Calculated properties

| Crystal | Space group | System | Method | ∫(ρ↑ − ρ↓) dV over the atom's Voronoi cell [electrons] | net s-electron spin within the atom's projector augmented-wave sphere [electrons] | Site-projected net spin of p character (PAW sphere) [electrons] |
|---|---|---|---|---|---|---|
| diamond cubic Si | Fd-3m | Al on Si's site next to Pt on Si's site, charge 0, spin 1/2, about C1 symmetry, nucleus: Si with 3 Si at 2.34 to 2.36 Å and 1 Pt at 2.35 Å, with the most spin | HSE06 | 0.205 | 0.009 | 0.079 |